First-principles data

With PET-OMAD-S (machine-learned potential), we obtain for orthorhombic SnGeN2 [Ima2] ((001) plane strained biaxially by -1.5%) an atomic volume of 13.5 Å^3/atom.

Calculations on FePtNi2 [Pmmm] with EAM (force field) yield an atomic volume of 11.5 Å^3/atom.

Calculations on trigonal InGa2BAs4 [P3m1] with PET-OMat-S (machine-learned potential) yield an atomic volume of 22.6 Å^3/atom.

With PBE+D3(BJ), we obtain for trigonal In2AlGaSSe3 [P3m1] (under uniaxial strain of -1.6% in the [1-100] direction) an atomic volume of 25.8 Å^3/atom.